{"compound": "Sm4O4Se3", "space_group": "Amm2", "system": "at 600 K", "method": "DFT-r2SCAN", "lattice thermal conductivity [W/(m K)]": 2.6, "isotopically pure lattice thermal conductivity [W/(m K)]": 2.6, "lattice thermal conductivity in 100 nm grains [W/(m K)]": 2.2, "lattice thermal diffusivity [mm²/s]": 1.2, "isochoric heat capacity [MJ/(m³ K)]": 2.08, "heat capacity weighted anharmonic linewidth percent of frequency": 3.1}
{"compound": "magnesium tetraphosphide", "space_group": "P2_1/c", "method": "DFT-r2SCAN", "highest mode slope [cm-1/GPa]": 4.4, "highest mode Gruneisen parameter": 0.56, "least Gruneisen parameter of modes from 50 cm-1": 0.32, "bulk modulus [GPa]": 63}